Calculated properties

DFT-r2SCAN gives Ruddlesden-Popper Sr3Mo2O7 a t_max (frontier d bands) of 0.419 eV, a spread in frontier d-orbital energies εd of 0.03 eV, a frontier d-band width W of 3.70 eV and a dimension of the network formed by the dominant hoppings tij of 2. DFT-r2SCAN predicts that monoclinic CaMoO3 (No. 11) has a t_max (frontier d bands) of 1.647 eV, a spread in frontier d-orbital energies εd of 0.41 eV, a frontier d-band width W of 3.69 eV and a dimension of the network formed by the dominant hoppings tij of 0.00. DFT-r2SCAN gives K7Nb4Se12 (P-62m) a t_max (frontier d bands) of 0.239 eV, a spread in frontier d-orbital energies εd of 0.28 eV, a frontier d-band width W of 1.46 eV and a dimension of the network formed by the dominant hoppings tij of 2. DFT-r2SCAN gives cubic AcRuO3 (No. 221) a t_max (frontier d bands) of 0.329 eV, a spread in frontier d-orbital energies εd of 0.00 eV, a frontier d-band width W of 3.21 eV and a dimension of the network formed by the dominant hoppings tij of 3.